Simulation summary

Crystal & Symmetry & System & Functional & Remark & Energy relative to the R$\bar{3}$ ordering with 67% unlike pairs [meV/atom] \\
\hline
rhombohedral Sc$_2$InGaO$_6$ & R$\bar{3}$, no. 148 & R$\bar{3}$ atomic arrangement with 33% mixed pairs & MACE-MPA-0 (machine-learned potential) & - & -36.33 \\
BaAl2TiO6 & R-3 & R-3 order with 33% unlike pairs & r2SCAN & - & 64.25 \\
rhombohedral TiSn$_2$Te$_6$ & R$\bar{3}$, no. 148 & R$\bar{3}$ atomic arrangement with 33% mixed pairs & PET-OMat-S (machine-learned potential) & doubtful: it includes the strain energy of another functional's geometry & 9.002 \\